| formula | system | functional | remark | intrinsic coercive field from max. dE/dP along the path, forward switching [MV/cm] | intrinsic coercive field from the maximum slope of the switching path, backward [MV/cm] |
|---|---|---|---|---|---|
| Pca2₁ HfO₂ with 3.12% Y on cation sites and 1.56% H on anion sites | stress-free cell, one SQS of composition Hf₃₁YO₆₃H, uniform +P to -P reversal, polar ↔ spacer layers | DFT (PBEsol) | the same calculation in r2SCAN+rVV10 missed its lab check; another path to the same state is lower; real films switch at far lower fields | 17.0 | 15.8 |